First-principles data

Task: estimate the HSE06@PBE result for an ultrathin sheet of Sb₂Se₃.
Answer: ionisation energy 5.49 eV